DFT results

| Crystal | Symmetry | System | Functional | Remark | γ_surf [J/m^2] | observed |
|---|---|---|---|---|---|---|
| cubic tin (Sn) | Pa-3, no. 205 | (110) facet, 4.2 Å thick | HSE | doubtful: it includes the strain energy of another functional's geometry | 0.41 | Sn (phase not stated): mean surface energy 0.685 J/m² (at high temperature, zero creep) |
| cubic AlCuNiNb(110) | F-43m, no. 216 | 10.6 Å thick | SevenNet-0 (machine-learned potential) | - | 1.33 | - |
| MgSnZn2O4 | Cm | (010) surface, 8.4 Å film | DFT-LDA | doubtful: it includes the strain energy of another functional's geometry | 0.69 | - |
| rhombohedral sodium hydrosulfide (NaHS) | R3m, no. 160 | (11-20) facet, 11.1 Å thick | PET-MAD-S 1.6 (machine-learned potential) | - | 0.30 | - |
| hexagonal Al3Pd2RhHf3(10-10) | P-62m, no. 189 | 12.4 Å thick | HSE | doubtful: it includes the strain energy of another functional's geometry | 2.10 | - |
| tetragonal PtRuHfSi2(100) | I-4m2, no. 119 | 3.9 Å thick | HISS+SOC | doubtful: it includes the strain energy of another functional's geometry | 2.07 | - |
| tetragonal Zn4Pd5Sc(110) | P4/mmm, no. 123 | 6.7 Å thick | r²SCAN | - | 1.19 | - |
| hexagonal BiCuCa(10-10) | P-62m, no. 189 | 6.2 Å thick | HISS | doubtful: it includes the strain energy of another functional's geometry | 0.80 | - |
| tetragonal Ag2BaGe2(100) | I4/mmm, no. 139 | 9.1 Å thick | r²SCAN | - | 0.82 | - |
| monoclinic VBaAs2O8(100) | C2/m, no. 12 | 12.3 Å thick | GGA-PBEsol | - | 0.46 | - |
| monoclinic Ga4P3Sb(010) | Cm, no. 8 | 4.0 Å thick | HSE | - | 0.52 | - |
| RaFAt | P4/nmm | (101) surface, 8.3 Å film | HSE | - | 0.29 | - |
| monoclinic In4Sr3Ge2(110) | C2/m, no. 12 | 17.2 Å thick | r2SCAN+SOC | doubtful: it includes the strain energy of another functional's geometry | 0.68 | - |
| rhombohedral BeCs4P2(11-20) | R-3m, no. 166 | 14.9 Å thick | HSE | - | 0.24 | - |
| orthorhombic Pt3Fe2(010) | Fdd2, no. 43 | 9.7 Å thick | BLYP | doubtful: it includes the strain energy of another functional's geometry | 1.39 | - |
| tetragonal Zr4YN4(001) | I4/m, no. 87 | 9.1 Å thick | PET-OMAD-S (machine-learned potential) | - | 1.48 | - |
| Ta2MoGe2Si4 | C2 | (001) surface, 13.2 Å film | r2SCAN+SOC | doubtful: it includes the strain energy of another functional's geometry | 1.98 | - |
| orthorhombic GaNi2Y2(010) | Immm, no. 71 | 10.6 Å thick | r2SCAN+rVV10 | - | 1.61 | - |
| tetragonal Pb2SSe(001) | I41/amd, no. 141 | 9.0 Å thick | r2SCAN+rVV10 | - | 0.42 | - |
| cubic GaCoRhMn(110) | F-43m, no. 216 | 8.2 Å thick | GGA-PBEsol | - | 2.25 | - |
| tetragonal NiPt2Co(110) | P4/mmm, no. 123 | 5.7 Å thick | EAM (force field) | - | 2.51 | - |
| orthorhombic Zn3Cd2S3Se2(100) | Imm2, no. 44 | 7.9 Å thick | r2SCAN+SOC | doubtful: it includes the strain energy of another functional's geometry | 0.43 | - |
| hexagonal Sn2Cu2Pd(11-20) | P-6m2, no. 187 | 4.4 Å thick | r²SCAN | - | 0.71 | - |
| La5Ag4Cu | P4/mmm | (110) surface, 10.4 Å film | HISS | doubtful: it includes the strain energy of another functional's geometry | 0.80 | - |
| tetragonal K4H3F(100) | I4/mmm, no. 139 | 5.5 Å thick | SevenNet-0+D3(BJ) (machine-learned potential) | - | 0.24 | - |
| monoclinic Ta2Se3(110) | P21/m, no. 11 | 11.9 Å thick | GGA-PBEsol | - | 1.44 | - |
| C54 Al2Ru(001) | - | 4.4 Å thick | rSCAN | doubtful: it includes the strain energy of another functional's geometry | 1.95 | - |
| rhombohedral Sn2Pd4MgSr(11-20) | R-3m, no. 166 | 4.5 Å thick | rev-vdW-DF2 | doubtful: it includes the strain energy of another functional's geometry | 0.94 | - |
| rhombohedral AgTi3S6(11-20) | R-3, no. 148 | 8.8 Å thick | DFT-LDA | doubtful: it includes the strain energy of another functional's geometry | 0.73 | - |
| Ni7Cu2 | P-31m | (11-20) surface, 6.4 Å film | r²SCAN | - | 2.33 | - |
| rhombohedral Al3Pd4Zr(10-10) | R-3m, no. 166 | 5.0 Å thick | HSEsol | doubtful: it includes the strain energy of another functional's geometry | 1.60 | - |
| monoclinic Na3Fr2Br5(010) | C2/m, no. 12 | 4.7 Å thick | HSE | - | 0.13 | - |